PET-MAD-S 1.6 (machine-learned potential) predicts that IrCu$_2$ (P-3m1, No. 164) has a heat of formation of 0.1 eV per atom.